Simulation summary

| Compound | Symmetry | Case | Theory | Average nearest-neighbor outward relaxation at the defect site [Å] | max. displacement of host atoms [Å] |
|---|---|---|---|---|---|
| Nb2TaK3O9 | Amm2, No. 38 | Vac(K)^{0} (site 2 of 2), 30-atom cell | PBEsol | 0.026 | 0.039 |